formula & symmetry & case & theory & remark & result \\
\hline
amorphous oxide with a metal composition of In:Ga:Zn = 4:1:1 & - & In atom (neighbours O at 2.04, 2.04, 2.07, 2.33 and 2.48 Å; nearest metal In at 3.25 Å; 2.59 Å from the defect) at an O vacancy (charge +2; the missing O was bonded to 4 In; nearest metals In at 2.0 Å, In at 2.6 Å, In at 2.6 Å, In at 2.7 Å and In at 3.6 Å) & r2SCAN & such values missed their lab check, which had only other elements; a learned potential made the glass; includes a lasting rearrangement of the glass & ¹¹⁵In NMR quadrupolar coupling parameter C_Q 318 MHz; quadrupole asymmetry parameter η 0.61 \\
bare monoclinic ZrO2(-111) & - & F atom (bonded to S, and to Zr of the surface) of intact adsorbed SF6, coverage 0.75 per nm² & HSE06 ΔSCF on r2SCAN+rVV10 geometries & its lab check passed, but had no case like this; less sure, as electrons probably drifted into a level that the hole pulls down & F 1s binding energy (referenced to the vacuum level of the adsorbate-free surface, calibrated to one measured line) 694.16 eV \\
cubic WN (tungsten mononitride) & Pm$\bar{3}$m & C at a vacancy trap on the N sublattice, C coordinated by 4 W, vacancy formation energy included, C from CH$_{4}$ releasing H$_{2}$, removed N referenced to elemental N & RPBE on rescaled r2SCAN geometries & not checked against measurements & heat of solution without zero-point correction 3.04 eV; impurity solution energy after r2SCAN zero-point correction 2.52 eV \\
one adsorbed Au atom on a (110)-oriented Mo substrate compressed by 1.5% along both in-plane directions & - & - & RPBE & the same calculation in r2SCAN+rVV10 missed its lab check on metal adatoms & E$_{b}$ of the adatom relative to the free atom (negative = bound) -3.140 eV \\
H-modified TiN(100) (22.4 H nm⁻² added to the bare surface) & - & recoil ejection of NH3 from the surface, individual trajectory after a 1.163 eV surface-normal kick toward the vacuum on NH$_{3}$ as a whole, linked to the slab by 1 N–Ti bond, its N located 0.64 Å below the uppermost atom, 0.71 nm² cell at 0 K & r2SCAN molecular dynamics & may be off, as the trajectory didn't conserve energy well & restoring force on NH$_{3}$ at 14.8 fs 0.91 eV/Å; restoring force on NH$_{3}$ at 34.3 fs 0.50 eV/Å; restoring force on NH$_{3}$ at 59.8 fs 0.18 eV/Å; restoring force on NH$_{3}$ at 88.3 fs 0.06 eV/Å; restoring force on NH$_{3}$ at 119.8 fs 0.04 eV/Å \\
cubic Ge (germanium) & Fd$\bar{3}$m & Cr substituting for Ge at the 30° Shockley partial, Burgers vector 1/6⟨112⟩, line along ⟨110⟩, glide plane (111), core structure: glide set, with its core atoms paired along the line, one defect per 16.1 Å of line & r2SCAN & - & distance between chromium and its closest atom in the bulk, charge -1 2.43 Å; Löwdin atomic charge on Cr in the bulk (q = -1) 0.81 e; Hirshfeld magnetic moment of Cr in the bulk in charge state -1 3.24 μB \\
Zr substituting for Rh at the Σ3 (112)[1$\bar{1}$0] symmetric tilt grain boundary in RhAl with the CsCl structure & - & Γ = 1/0.87 atoms/nm² & r2SCAN & not checked against measurements & effect of solute on work of separation, per solute atom, Rice-Wang (positive = cohesion-enhancing, negative = embrittling), ground-state solute site on either fracture surface -1.65 eV; Δ(2γ_int), solute at its most stable site on either fracture surface -0.30 J m⁻²; energy to transfer the solute from a substitutional site in bulk RhAl to its most stable site on either fracture surface -3.04 eV \\
polar orthorhombic Hf$_{0.5}$Zr$_{0.5}$O$_{2}$ (space group Pca2_1) with 6.25% of the cations replaced by Sr and 6.25% by W & - & zero stress, single Hf$_{14}$Zr$_{14}$Sr$_{2}$W$_{2}$O$_{64}$ SQS, homogeneous polarization switching via Pbcm, O ions crossing the cation planes & LDA & not checked against measurements & energy barrier to polarisation reversal, ΔE$_{b}$ 126.7 meV per formula unit; reaction energy of polarization switching, E$_{final}$ − E$_{initial}$, without dopant rearrangement 0.9 meV per formula unit; half of the polarisation reversal 2P_s along the c-axis 67.5 μC/cm² \\
surface reaction CH$_{3}$CH(CH$_{3}$)OH_ads → CH$_{3}$CH(CH$_{2}$)OH_ads + H_ads on Ru(0001) with 5.9 × 10¹⁴ cm⁻² of preadsorbed Cl & - & 1.02 nm² surface supercell & RPBE//rev-vdW-DF2 & any barrier to entering the layer is left out & E$_{TS}$ relative to the gas-phase reactant 1.13 eV \\
near-interfacial V_O defect (neighbor substitution: 2 Hf → 2 Al) in the all-amorphous HfO$_{2}$/SiO$_{2}$ heterostructure & - & depth in a-HfO$_{2}$ = 1.2 Å, relative to interface 1 & r2SCAN & one site in one model; one charge is only metastable; includes a wider rearrangement of the stack; the same calculation in HSE06 missed its lab check & trap energy E$_{T}$ − E$_{V}$ for the +1/0 transition, with respect to the a-HfO$_{2}$ valence band -1.37 eV \\
the gas-phase ligand exchange WH(O)2Cl + AlH3 → WH2(O)2 + AlH2Cl & - & - & CCSD(T)//ωB97X-D3(BJ) & not checked against measurements; its basis overbinds saddles with such heavy atoms, so the barrier is probably too low & singlet TS enthalpy at 298 K with respect to the isolated reactants (step 1 of 2) -82.0 kJ mol⁻¹ \\
formation of SiHCl$_{2}$* and Cl* from SiHCl$_{3}$* on the Ni/Si-terminated NiSi(111) slab with Ni preadsorbed at an areal density of 7.8 nm⁻² & - & 1.16 nm² surface supercell & harmonic transition-state theory on optB88-vdW//rev-vdW-DF2 & the same calculation in rev-vdW-DF2 missed its lab check on clean surfaces' barriers; an adsorbed state may be short-lived; it may split as it lands; only an estimate, as no saddle converged & log10 of the forward rate constant in s⁻¹ at 200 °C 10.4; log10 of the forward rate constant in s⁻¹ at 300 °C 10.8; log10 of the forward rate constant in s⁻¹ at 400 °C 11.0 \\
vitreous GeSe & - & reaction Ge-Se + NH3 → Ge-NH2 + H-Se of one molecule with one Ge-Se bond, one selected typical bond of 2.4 Å, first shell of 2 Se and 2 Ge around the attacked Ge and 2 Ge around the departing Se, whose bond angle is 96° & rev-vdW-DF2 on r2SCAN+rVV10 geometries & the same calculation in r2SCAN+rVV10 missed its lab check on reaction energies; a learned potential made the glass; other bonds change too; the attacked bond doesn't fully break & product-state energy with the free molecule plus empty glass as the zero of energy (negative = more stable) 1.09 eV \\
A-type lanthanum oxide & - & nearest-neighbor F$_\text{O}$–Sr$_\text{La}$ pair, charge +1, spin 1/2, on the O site with 6 La at a mean 2.73 Å, about C1 symmetry, nucleus: La with 7 O at 2.31 to 2.81 Å, 2.81 Å from the atom with the most spin & HSE06 & a lower, rearranged state exists; the isotropic part lacks core polarization & ¹³⁹La Fermi contact hyperfine coupling -21.0 MHz; b(¹³⁹La) (A∥ = a$_{iso}$ + 2b) 5.46 MHz \\
GeH$_{4}$ adsorbed on silicon (100)-(2×1) with one NH$_{2}$ and one H on every dimer, the NH$_{2}$ groups lined up on the same side of the row & - & molecularly adsorbed at 0.85 per nm² & r2SCAN+rVV10 & - & q$_{ads}$ (Bader, net) 0.00 e; adsorption-induced vacuum level shift 0.00 eV \\
clean RuAl(110) & - & ordered monolayer of the thiol C4H10S (R-SH → RS* + ½ H2, R = butyl), coverage 5.32 molecules nm⁻², 2 per surface cell & optB88-vdW on rev-vdW-DF2 geometries & not checked against measurements; r2SCAN+rVV10's magnetism here may be an artefact; noisy by about 0.05 eV & work function Φ of the uncoated substrate 4.91 eV \\
β-gallium oxide & C2/m & nearest-neighbor Be$_\text{Ga}$–H$_\text{i}$ pair, global-minimum configuration found for each charge state & HSE06 & not checked against measurements & transition level ε(+/0) measured from the VBM 0.58 eV; pressure derivative of the (+1/0) level position above the valence-band maximum -13 meV/GPa; pressure coefficient of E$_{C}$ − ε(+1/0) 59 meV/GPa \\
heterobilayer with HfSe$_{2}$ on top of polar CuBiP$_{2}$Se$_{6}$ & - & √3×√3/1×1 supercell, twist angle 30°, polar layer strained to match, its polarization pointing away from HfSe$_{2}$, which is on its Cu-free side & optB86b-vdW & not checked against measurements; sensitive to the choice of valence shells & binding energy between the layers 21.67 meV/Å^2; perpendicular distance between facing atomic planes of neighbouring layers 3.120 Å \\
h-boron nitride & P6$_{3}$/mmc & nearest-neighbor B$_\text{N}$–O$_\text{N}$ pair, at the measured lattice, charge 0, spin 1/2, about C1 symmetry, nucleus: B with 3 B at 1.55 to 1.58 Å, part of the defect and with the most spin & PBEsol on HSE06 geometries & - & isotropic hyperfine parameter a for ¹¹B 34.3 MHz; axial part b of the boron-11 hyperfine tensor (where A∥ = a + 2b) 21.9 MHz; ¹¹B quadrupolar coupling constant C$_{Q}$ 4.54 MHz; spin-up minus spin-down electron count in the atom's Voronoi cell 0.389 electrons \\
In-Ga-O in the amorphous phase (In:Ga at. ratio 1:2) & - & O atom (bonded to 1 In and 2 Ga; 2.91 Å from the defect) at an O vacancy (charge +2; the missing O was bonded to 2 Ga; nearest metals Ga at 1.9 Å, Ga at 2.7 Å, Ga at 2.8 Å, In at 2.8 Å and Ga at 3.1 Å) & HSE06 on r2SCAN geometries & such values missed their lab check; a learned potential made the glass & ¹⁷O quadrupole coupling C_Q (eQV_zz/h) 5.11 MHz \\
In-Ga-O in the amorphous phase (In:Ga at. ratio 1:1) & - & O atom (bonded to 3 In at 2.04 to 2.14 Å), quenched sample no. 5, free of defects & r2SCAN with semicore states & such values missed their lab check; a learned potential made the glass & ¹⁷O quadrupole coupling C_Q (eQV_zz/h) 6.50 MHz \\
a rearranged form of amorphous SiO2 with free OH, after adsorbing 4.1 HF per nm² & - & 1.45 nm² cell & HSE06//r2SCAN+rVV10 & a rebuilt layer, which a real surface needn't reach; one patch of a glass that a learned potential made & shift of the vacuum level from the unmodified surface, relative to the potential deep in the slab -0.20 eV \\
the reaction AlH3(N(CH3)3)* → AlH3* + N(CH3)3* on Ir(111) precovered with 2.5 Me-amd per nm² & - & 1.61 nm² cell, Me-amd: N,N'-dimethylacetamidinate & harmonic transition-state theory on RPBE//rev-vdW-DF2 & it may split as it lands; the barrier may be too high, as the path starts above the reactants' lowest state; may be too fast, as any rise to the separated fragments isn't counted & log10 of the forward rate constant in s⁻¹ at 200 °C -8.2; log10 of the forward rate constant in s⁻¹ at 300 °C -4.4; log10 of the forward rate constant in s⁻¹ at 400 °C -1.8 \\
cubic Ni (nickel) & Fm$\bar{3}$m & isolated 0.49 nm thick (110) slab, 4-atomic-layer film with current flowing along [001] at 300 K & PBEsol & not checked against measurements & ballistic conductance per unit width at E − E$_{F}$ = -0.2 eV 8.88 G₀/nm; ballistic conductance per unit width at E − E$_{F}$ = -0.1 eV 8.52 G₀/nm; ballistic conductance per unit width at E − E$_{F}$ = +0.1 eV 9.67 G₀/nm; ballistic conductance per unit width at E − E$_{F}$ = +0.2 eV 9.59 G₀/nm \\
Hf$_{0.5}$Zr$_{0.5}$O$_{2}$:Se in the polar Pca21 orthorhombic phase, 6.25% anion-site substitution & - & zero stress, single Hf$_{16}$Zr$_{16}$O$_{60}$Se$_{4}$ SQS, homogeneous polarization switching via Pbcm, O ions crossing the cation planes & LDA & the same calculation in r2SCAN+rVV10 missed its lab check; real films switch at far lower fields & intrinsic switching field from the maximum slope of the energy path, forward 7.7 MV/cm; backward intrinsic coercive field (maximum-slope estimate from the switching path) 7.4 MV/cm \\
interstitial O in a-InGaZnO$_{4}$ at a reduced density of 5.53 g/cm³ & - & where, in charge state 0, a peroxide bond joins an O lying 1.96 Å from Zn and 2.13 Å from In to an O lying 2.18, 2.24 and 2.33 Å from three In atoms & DD-PBE0 & a learned potential made the glass; not checked against measurements, and a related check on crystals missed; a single hole may be bound too weakly; one site in one model; includes a lasting rearrangement of the glass & transition level ε(0/−) measured down from the CBM 0.92 eV; transition level ε(0/−) measured from the VBM 2.76 eV \\
hafnium-doped rocksalt Zn$_{0.67}$Mg$_{0.33}$O, dopant site fraction 4.17%, compensating cation-vacancy site fraction 4.17% & - & stress-free, Zn$_{28}$Mg$_{16}$Hf$_{2}$O$_{48}$ SQS supercell, one configuration & r2SCAN+rVV10 & - & volume per cation site 19.22 Å³ \\
amorphous oxide with a metal composition of In:Ga:Zn = 3:2:1 & - & O vacancy with one H 3.3 Å away (charge 0; as H on metal; the missing O was bonded to 1 Ga and 3 Zn; the metals nearest to the vacant site are Ga at 1.7 Å, In at 1.9 Å, Zn at 2.2 Å, Ga at 3.3 Å and In at 3.8 Å) & r2SCAN & not checked against measurements; a learned potential made the glass; this form is never the stable one in HSE06 & rms EPR linewidth ΔB$_{rms}$ (whole pattern, In, Ga and H hyperfine structure) 163.2 mT; standard deviation of the full EPR spectrum due to In, Ga and H hyperfine splittings excluding the largest-contributing nucleus 35.0 mT; spin delocalization (participation ratio, fraction of the ~170-atom cell) 0.052 \\
tetragonal strontium titanate & I4/mcm & Mg$_\text{Ti}$ center, overall spin moment 0 μB when the defect charge is 0, 1 μB when it is -1, metastable arrangement when it is -1 & HISS & one charge is never the lowest (negative U); depends on the cell's size; may include a distortion of the host itself; this method missed its lab check & transition level ε(0/−) measured from the VBM 1.44 eV; transition level ε(0/−) measured down from the CBM 2.62 eV \\
inward diffusion of N at the Si-terminated (10$\bar{1}$1) facet of the hexagonal phase of MoSi$_{2}$ & - & 9.8 nitrogen adatoms per square nanometer (7 per cell), all left on the surface but the most weakly bound, which moves from its best buried site no deeper than 2.15 Å to its best site 2.15 to 4.3 Å deep & rev-vdW-DF2 & not checked against measurements; the layer reconstructs the surface, and other reconstructions may be lower; a whole plane shifted sideways, so it may depend on the slab's size & overall energy barrier without zero-point correction 2.51 eV; zero-point vibrational energy (ZPVE) correction to the barrier height -0.03 eV; attempt frequency at 300 °C 8.1e+12 s⁻¹ \\
cubic Cu (copper) & Fm$\bar{3}$m & Zr-S complex formed by replacing two Cu atoms with one Zr and one S, 108 atoms in the defect-free supercell & PBEsol on rescaled r2SCAN geometries & the same calculation in r2SCAN missed its lab check on indium's pairs in Cu and Ag & E$_{bind}$ for the most energetically favourable geometry found (positive if bound) 0.466 eV \\
hydroxylated wz-ZnO(10$\bar{1}$0) surface bearing 3.0 terminal and 3.0 bridging OH plus 3.0 H$_{2}$O per nm² & - & reaction O-H* + SiH2Cl2 → O-SiH2Cl* + HCl (first ligand exchange), surface cell area 1.34 nm² & ωB97M-V//r2SCAN+rVV10 & not checked against measurements & reactant adsorption energy (negative if bound) -1.09 eV; E(separated products) − E(separated reactants) -0.45 eV; reaction energy ΔE, separated reactants → separated products, at the most favorable site found -0.52 eV; energy of the adsorbed products relative to the separated reactants, before desorption -0.71 eV; energy required to desorb the gaseous product 0.26 eV \\